harmonic transition-state theory on RPBE//rev-vdW-DF2 predicts that the reaction CHC* + O* → C2* + OH* on Rh(111) has a log10 of the forward rate constant in s⁻¹ (200 °C, per site at unit coverages) of -3.7, a log10 of the forward rate constant in s⁻¹ (300 °C, per site at unit coverages) of -0.7, a log10 of the forward rate constant in s⁻¹ (400 °C, per site at unit coverages) of 1.4 and a log10 of the backward rate constant in s⁻¹ (300 °C, per site at unit coverages) of 6.6.

harmonic transition-state theory on optB88-vdW//rev-vdW-DF2 predicts that Zn(C₂H₅)* + WCl₅* → Zn(C₂H₅)Cl* + WCl₄* on W(110) (remark: the same calculation in rev-vdW-DF2 missed its lab check on barriers; close to its periodic image, so may depend on the cell's size; only an estimate, as no saddle converged; a reactant or product has no intact minimum) has a log10 of the forward rate constant in s⁻¹ (200 °C, per site at unit coverages) of 3.9, a log10 of the forward rate constant in s⁻¹ (300 °C, per site at unit coverages) of 5.3 and a log10 of the forward rate constant in s⁻¹ (400 °C, per site at unit coverages) of 6.3.

harmonic transition-state theory on r2SCAN+rVV10//rev-vdW-DF2 gives conversion of surface-bound cyclo[CH(O)CH₂CHCHCHCH] to cyclo[CCH₂CH(O)CHCHCH] by O adatoms, with OH* as co-product, on Mo(110) (remark: the same calculation in rev-vdW-DF2 missed its lab check on barriers) a log10 of the forward rate constant in s⁻¹ (200 °C, per site at unit coverages) of -2.9, a log10 of the forward rate constant in s⁻¹ (300 °C, per site at unit coverages) of -0.1, a log10 of the forward rate constant in s⁻¹ (400 °C, per site at unit coverages) of 1.9 and a log10 of the backward rate constant in s⁻¹ (300 °C, per site at unit coverages) of 6.3.

harmonic transition-state theory on RPBE//rev-vdW-DF2 predicts that the reaction AlH3(N(CH3)3)* → AlH3* + N(CH3)3* on Al-terminated θ-CuAl2(001) precovered with 2.2 dmap per nm² (1.83 nm² cell, dmap: 1-dimethylamino-2-propoxide) (remark: the surface itself rearranges; no saddle, and the path may rise further; may be too fast, as any rise to the separated fragments isn't counted; the reactant is unbound in this method, so this means little) has a log10 of the forward rate constant in s⁻¹ (200 °C) of 13.0, a log10 of the forward rate constant in s⁻¹ (300 °C) of 13.1 and a log10 of the forward rate constant in s⁻¹ (400 °C) of 13.1.

harmonic transition-state theory on optB88-vdW//rev-vdW-DF2 gives the reaction chain-C6* → CCCCC* + C* on Ni-terminated δ-Ni2Si(100) (axes b < a < c) (chain-C6: a chain of bare carbon atoms) (remark: the same calculation in rev-vdW-DF2 missed its lab check on barriers; the barrier may be too low, as DFT didn't follow the whole path) a log10 of the forward rate constant in s⁻¹ (200 °C) of -5.0, a log10 of the forward rate constant in s⁻¹ (300 °C) of -1.9, a log10 of the forward rate constant in s⁻¹ (400 °C) of 0.3 and a log10 of the backward rate constant in s⁻¹ (300 °C, per site at unit coverages) of 7.2.

harmonic transition-state theory on optB88-vdW//rev-vdW-DF2 predicts that the reaction Ir(Me-amd)* → Ir(CH3NC(CH3)NCH2)* + H* on Al/Ir-terminated IrAl(110) (Me-amd: N,N'-dimethylacetamidinate) (remark: the same calculation in rev-vdW-DF2 missed its lab check on barriers) has a log10 of the forward rate constant in s⁻¹ (200 °C) of 7.8, a log10 of the forward rate constant in s⁻¹ (300 °C) of 8.4, a log10 of the forward rate constant in s⁻¹ (400 °C) of 8.9 and a log10 of the backward rate constant in s⁻¹ (300 °C, per site at unit coverages) of 7.4.

harmonic transition-state theory on rev-vdW-DF2 predicts that I transfer to the surface, SiI₃OC(CH₃)(CHC(CH₃)(O))* → SiI₂OC(CH₃)(CHC(CH₃)(O))* + I*, on Co/Si-terminated CoSi(100) (remark: this method missed its lab check on barriers; a lower, chelated state may have been missed) has a log10 of the forward rate constant in s⁻¹ (200 °C) of 10.3, a log10 of the forward rate constant in s⁻¹ (300 °C) of 10.8 and a log10 of the forward rate constant in s⁻¹ (400 °C) of 11.2.

harmonic transition-state theory on RPBE//rev-vdW-DF2 gives SiH₃CH₃(ads) → CH₃(ads) + SiH₃(ads) on ZrSi₂(021) (Si termination, axis order c < a < b) (remark: the reactant is unbound in this method, so this means little) a log10 of the forward rate constant in s⁻¹ (200 °C) of 0.1, a log10 of the forward rate constant in s⁻¹ (300 °C) of 2.1 and a log10 of the forward rate constant in s⁻¹ (400 °C) of 3.5.

harmonic transition-state theory on RPBE//rev-vdW-DF2 predicts that the dissociation of adsorbed SiClF into adsorbed SiCl and adsorbed F on the Si-terminated (021) surface of C49-TiSi₂ (indexed with a < c < b) has a log10 of the forward rate constant in s⁻¹ (200 °C) of 3.6, a log10 of the forward rate constant in s⁻¹ (300 °C) of 5.2, a log10 of the forward rate constant in s⁻¹ (400 °C) of 6.3 and a log10 of the backward rate constant in s⁻¹ (300 °C, per site at unit coverages) of 4.3.

harmonic transition-state theory on RPBE//rev-vdW-DF2 predicts that the reaction Ta(CH3O)5* + H* → Ta(CH3O)4* + CH3OH* on Al-terminated Al3Ta(110) has a log10 of the forward rate constant in s⁻¹ (200 °C, per site at unit coverages) of -5.6, a log10 of the forward rate constant in s⁻¹ (300 °C, per site at unit coverages) of -2.3, a log10 of the forward rate constant in s⁻¹ (400 °C, per site at unit coverages) of 0.1 and a log10 of the backward rate constant in s⁻¹ (300 °C, per site at unit coverages) of 4.1.

harmonic transition-state theory on r2SCAN+rVV10//rev-vdW-DF2 gives CH₂CHCHCH* → CH₂CHCHC* + H* on Ru(101̄1) (remark: the same calculation in rev-vdW-DF2 missed its lab check on barriers) a log10 of the forward rate constant in s⁻¹ (200 °C) of 11.6, a log10 of the forward rate constant in s⁻¹ (300 °C) of 11.9, a log10 of the forward rate constant in s⁻¹ (400 °C) of 12.0 and a log10 of the backward rate constant in s⁻¹ (300 °C, per site at unit coverages) of 4.5.

harmonic transition-state theory on RPBE//rev-vdW-DF2 gives IrCl₃* + BH₂* → IrCl₂* + BH₂Cl* on Ir(111) (remark: only an estimate, as no saddle converged; further bonds break past the saddle) a log10 of the forward rate constant in s⁻¹ (200 °C, per site at unit coverages) of 4.9, a log10 of the forward rate constant in s⁻¹ (300 °C, per site at unit coverages) of 6.3 and a log10 of the forward rate constant in s⁻¹ (400 °C, per site at unit coverages) of 7.3.

harmonic transition-state theory on RPBE//rev-vdW-DF2 gives *MoO₂(NH₂) → *MoO(NH)(OH) on β-Mo₂N(001) (Mo/N termination) a log10 of the forward rate constant in s⁻¹ (200 °C) of -2.9, a log10 of the forward rate constant in s⁻¹ (300 °C) of -0.1, a log10 of the forward rate constant in s⁻¹ (400 °C) of 1.9 and a log10 of the backward rate constant in s⁻¹ (300 °C) of 5.6.

harmonic transition-state theory on RPBE//rev-vdW-DF2 predicts that the reaction Ru(CH3C(CH2)C(CH2)CH2)(CO)3* → Ru(CO)3* + CH3C(CH2)C(CH2)CH2* on Ru/Si-terminated CsCl-type RuSi(110) has a log10 of the forward rate constant in s⁻¹ (200 °C) of 8.7, a log10 of the forward rate constant in s⁻¹ (300 °C) of 9.6, a log10 of the forward rate constant in s⁻¹ (400 °C) of 10.2 and a log10 of the backward rate constant in s⁻¹ (300 °C, per site at unit coverages) of 5.5.

harmonic transition-state theory on RPBE//rev-vdW-DF2 gives the reaction SiHN(CH3)2* → SiN(CH3)2* + H* on Si-terminated HfSi(210) (axes b < c < a) a log10 of the forward rate constant in s⁻¹ (200 °C) of 6.9, a log10 of the forward rate constant in s⁻¹ (300 °C) of 8.0, a log10 of the forward rate constant in s⁻¹ (400 °C) of 8.8 and a log10 of the backward rate constant in s⁻¹ (300 °C, per site at unit coverages) of 10.6.

harmonic transition-state theory on r2SCAN+rVV10//rev-vdW-DF2 predicts that the elementary step CH₂* + * → CH* + H* on tetragonal WSi₂(112) with Si termination (remark: the same calculation in rev-vdW-DF2 missed its lab check on barriers; the surface itself rearranges) has a log10 of the forward rate constant in s⁻¹ (200 °C) of 5.3, a log10 of the forward rate constant in s⁻¹ (300 °C) of 6.7, a log10 of the forward rate constant in s⁻¹ (400 °C) of 7.6 and a log10 of the backward rate constant in s⁻¹ (300 °C, per site at unit coverages) of 2.5.

harmonic transition-state theory on rev-vdW-DF2 predicts that dissociation of adsorbed CH₂C(CH)C(CH₂)CH₂ into CH₂C(C)C(CH₂)CH₂* and H* on Al-terminated RuAl(100) (remark: this method missed its lab check on barriers) has a log10 of the forward rate constant in s⁻¹ (200 °C) of 0.3, a log10 of the forward rate constant in s⁻¹ (300 °C) of 2.6, a log10 of the forward rate constant in s⁻¹ (400 °C) of 4.2 and a log10 of the backward rate constant in s⁻¹ (300 °C, per site at unit coverages) of 6.9.

harmonic transition-state theory on RPBE//rev-vdW-DF2 gives Al(Me-amd)(C₂H₅)* → Al(C₂H₅)* + Me-amd* on Al/Ni-terminated NiAl(110) (Me-amd: N,N'-dimethylacetamidinate) (remark: DFT didn't follow the whole path) a log10 of the forward rate constant in s⁻¹ (200 °C) of 4.2, a log10 of the forward rate constant in s⁻¹ (300 °C) of 5.5, a log10 of the forward rate constant in s⁻¹ (400 °C) of 6.4 and a log10 of the backward rate constant in s⁻¹ (300 °C, per site at unit coverages) of 7.6.

harmonic transition-state theory on optB88-vdW//rev-vdW-DF2 predicts that CH₂NH₂(a) → CH₂(a) + NH₂(a), TiN(100), N/Ti termination (remark: the same calculation in rev-vdW-DF2 missed its lab check on barriers) has a log10 of the forward rate constant in s⁻¹ (200 °C) of -0.1, a log10 of the forward rate constant in s⁻¹ (300 °C) of 2.4, a log10 of the forward rate constant in s⁻¹ (400 °C) of 4.2 and a log10 of the backward rate constant in s⁻¹ (300 °C, per site at unit coverages) of 7.3.

harmonic transition-state theory on RPBE//rev-vdW-DF2 gives CH₂CO* ⟶ CH₂C* + O* at the Si-terminated (011) facet of IrSi (lattice constants b < a < c) a log10 of the forward rate constant in s⁻¹ (200 °C) of -1.7, a log10 of the forward rate constant in s⁻¹ (300 °C) of 0.9, a log10 of the forward rate constant in s⁻¹ (400 °C) of 2.7, a log10 of the backward rate constant in s⁻¹ (300 °C, per site at unit coverages) of 7.4 and a log10 of the reaction probability per collision from the gas (300 °C) of -7.4.

harmonic transition-state theory on optB88-vdW//rev-vdW-DF2 predicts that the reaction Mo((CH3)3CN)* → Mo(CH3C(CH2)(CH3)N)* + H* on Mo/Si-terminated tetragonal MoSi2(110) (remark: the same calculation in rev-vdW-DF2 missed its lab check on barriers; the barrier may be too low, as DFT didn't follow the whole path) has a log10 of the forward rate constant in s⁻¹ (200 °C) of -0.3, a log10 of the forward rate constant in s⁻¹ (300 °C) of 1.9, a log10 of the forward rate constant in s⁻¹ (400 °C) of 3.5 and a log10 of the backward rate constant in s⁻¹ (300 °C, per site at unit coverages) of 3.9.

harmonic transition-state theory on r2SCAN+rVV10//rev-vdW-DF2 gives the reaction Al(CH3)* → Al* + CH3* on Co(0001) (remark: the same calculation in rev-vdW-DF2 missed its lab check on barriers) a log10 of the forward rate constant in s⁻¹ (200 °C) of -1.2, a log10 of the forward rate constant in s⁻¹ (300 °C) of 1.0, a log10 of the forward rate constant in s⁻¹ (400 °C) of 2.5 and a log10 of the backward rate constant in s⁻¹ (300 °C, per site at unit coverages) of 8.5.

harmonic transition-state theory on rev-vdW-DF2 gives the reaction SiI4* → SiI3* + I* on Si-terminated CoSi2(111) (remark: this method missed its lab check on barriers) a log10 of the forward rate constant in s⁻¹ (200 °C) of 11.2, a log10 of the forward rate constant in s⁻¹ (300 °C) of 11.5, a log10 of the forward rate constant in s⁻¹ (400 °C) of 11.8, a log10 of the backward rate constant in s⁻¹ (300 °C, per site at unit coverages) of -2.1 and a log10 of the reaction probability per collision from the gas (300 °C) of -0.2.

harmonic transition-state theory on RPBE//rev-vdW-DF2 predicts that the reaction HCHO* → HCO* + H* on Si-terminated Mo3Si(110) has a log10 of the forward rate constant in s⁻¹ (200 °C) of 7.2, a log10 of the forward rate constant in s⁻¹ (300 °C) of 8.3, a log10 of the forward rate constant in s⁻¹ (400 °C) of 9.0, a log10 of the backward rate constant in s⁻¹ (300 °C, per site at unit coverages) of 12.3 and a log10 of the reaction probability per collision from the gas (300 °C) of -3.7.